Crystal  System  Method  Remark  Result
amorphous SiO2 with 4.1 OH groups/nm²  Mo atom (in Cl2Mo; bonded to 2 Cl, and to 3 O of the surface) of the adsorbed product of the step O-H* + (O)2MoCl3* → (O)3MoCl2* + HCl (earlier: MoCl5 binds at O-H and loses Cl as HCl, then the grafted group loses Cl as HCl to another O-H), adsorption density 0.69 nm⁻²  PBEsol ΔSCF on r2SCAN+rVV10 geometries  not checked against measurements; one small patch, and a learned potential made the glass; the surface is metastable, as it has a lower form; the product may have lower forms; about the mean of a spin-split line; functionals disagree widely; less sure for a transition metal in a compound  Mo 3d5/2 BE shift from Mo bonded to 6 C in gaseous hexacarbonylmolybdenum 3.07 eV
bare Pd(111)  Mo atom (bonded to 2 O and 2 Cl, and to Pd of the surface) of intact adsorbed MoO2Cl2, coverage 0.95 per nm²  PBEsol ΔSCF on r2SCAN+rVV10 geometries  not checked against measurements; at best metastable, as a reacted form is lower; less sure for a transition metal in a compound  work-function-corrected Mo 3d5/2 BE shift (adsorbate-free surface Φ added) relative to Mo coordinated by 2 O and 2 Cl in gas-phase MoO2Cl2 -4.10 eV
amorphous InGaZnO4 with 6.9 OH groups/nm²  Mo atom (in a molecule with no bond to the surface; bonded to 6 C) of intact adsorbed Mo(CO)6, adsorption density 0.86 nm⁻²  PBEsol ΔSCF on r2SCAN+rVV10 geometries  not checked against measurements; one small patch, and a learned potential made the glass; the surface is metastable, as it has a lower form; less sure for a transition metal in a compound  Mo 3d5/2 BE shift from Mo bonded to 6 C in gaseous hexacarbonylmolybdenum -1.23 eV